Simulation summary

zinc silicate phase II by revTPSS -> computed smallest direct gap 2.904 eV [experiment: Zn2SiO4 (willemite, R-3): band gap = 5.4 eV]
HfPb2GeO8 (Cmmm) by TASK -> mean electron mass 0.25 electron masses
TiMoSSe$_{3}$ (P3m1) by r2SCAN+D3(BJ) -> lattice constant a 3.351 Å, lattice constant c 12.65 Å, density 5.573 g/cm³, mean distance to the nearest neighbour 2.497 Å
TiNbRu$_{3}$Ga (Amm2), -1.5% uniaxial strain along [001] by HSE06 -> density of states within about 0.2 eV of the Fermi level 0.105 states/eV per atom, energy relative to the unstrained cell 3.368 meV/atom, uniaxial stress, positive in tension -4.972 GPa